crystal & case & functional & remark & result \\
\hline
amorphous ternary oxide containing indium and gallium in a mole ratio of 2 to 1 & In atom (bonded to 6 O at 2.08 to 2.41 Å), quenched, defect-free, sample ID 8 & LAK on r2SCAN geometries & such values missed their lab check, which had only other elements; a learned potential made the glass & C_Q (e²qQ/h) of ¹¹⁵In 309 MHz \\
amorphous In-Ga oxide (In:Ga = 1:1) & In atom (bonded to 3 O and 1 H; to 5 O without the defect; 1.85 Å from the defect) at an O vacancy holding one H (charge -1; as H on metal; the missing O was bonded to 1 In and 2 Ga; nearest metals Ga at 1.7 Å, In at 2.0 Å, Ga at 3.0 Å, Ga at 3.5 Å and Ga at 3.5 Å) & HSE06 on r2SCAN geometries & such values missed their lab check, which had only other elements; a learned potential made the glass; it may ionize in a larger cell; metals trap two of the electrons, and in HSE06 such forms are almost never as stable as charge +1; includes a lasting rearrangement of the glass & C_Q (e²qQ/h) of ¹¹⁵In -218 MHz \\
amorphous indium gallium zinc oxide with an atomic ratio of In:Ga:Zn = 3:1:1 & In atom (bonded to 6 O; to 5 O without the defect; 2.64 Å from the defect) at interstitial H (charge +1; as a hydroxyl; nearest metals Zn at 2.3 Å, In at 2.6 Å, In at 2.6 Å, In at 2.6 Å and In at 3.0 Å) & r²SCAN & such values missed their lab check, which had only other elements; a learned potential made the glass; the structure isn't a minimum in HSE06; includes a lasting rearrangement of the glass & C_Q (e²qQ/h) of ¹¹⁵In -122 MHz; quadrupole asymmetry parameter η 0.85 \\
amorphous In-Zn oxide (In:Zn = 2:1) & In atom (bonded to 6 O; 3.00 Å from the defect) at interstitial H (charge -1; as a hydroxyl; nearest metals Zn at 2.5 Å, Zn at 2.7 Å, In at 2.7 Å, In at 3.0 Å and In at 3.0 Å) & HSE06 on r2SCAN geometries & such values missed their lab check, which had only other elements; a learned potential made the glass; the structure isn't a minimum in HSE06; it may ionize in a larger cell; metals trap two of the electrons, and in HSE06 such forms are almost never as stable as charge +1; includes a lasting rearrangement of the glass & C_Q (e²qQ/h) of ¹¹⁵In 158 MHz \\
amorphous ternary oxide containing indium and zinc in a mole ratio of 5 to 1 & In atom (neighbours O at 2.04, 2.11, 2.31 and 2.39 Å; H at 1.78 Å; nearest metal In at 3.23 Å; 1.78 Å from the defect) at an O vacancy holding one H (charge +1; as H on metal; the missing O was bonded to 3 In; nearest metals In at 2.1 Å, In at 2.3 Å, In at 2.4 Å, Zn at 3.1 Å and In at 3.8 Å) & LAK on r2SCAN geometries & such values missed their lab check, which had only other elements; a learned potential made the glass; the sign means little, as η is near 1 & C_Q (e²qQ/h) of ¹¹⁵In 325 MHz; quadrupole asymmetry parameter η 0.91 \\
amorphous indium gallium zinc oxide with an atomic ratio of In:Ga:Zn = 3:2:1 & In atom (bonded to 5 O; 3.70 Å from the defect) at an O vacancy holding one H (charge -1; as H on metal; the missing O was bonded to 1 In, 1 Ga and 2 Zn; nearest metals Ga at 1.8 Å, Zn at 1.8 Å, In at 2.4 Å, Zn at 2.4 Å and Ga at 2.6 Å) & HSE06 on r2SCAN geometries & such values missed their lab check, which had only other elements; a learned potential made the glass; it may ionize in a larger cell; metals trap two of the electrons, and in HSE06 such forms are almost never as stable as charge +1 & C_Q (e²qQ/h) of ¹¹⁵In 131 MHz \\
amorphous In2O3 & In atom (bonded to 6 O; 3.88 Å from the defect) at an O vacancy with one H 3.3 Å away (charge -1; as H on metal; the missing O was bonded to 3 In; the metals nearest to the vacant site are In at 1.4 Å, In at 1.9 Å, In at 2.3 Å, In at 3.1 Å and In at 3.8 Å) & r²SCAN & such values missed their lab check, which had only other elements; a learned potential made the glass; metals trap two of the electrons, and in HSE06 such forms are almost never as stable as charge +1; the sign means little, as η is near 1 & C_Q (e²qQ/h) of ¹¹⁵In -153 MHz; quadrupole asymmetry parameter η 1 \\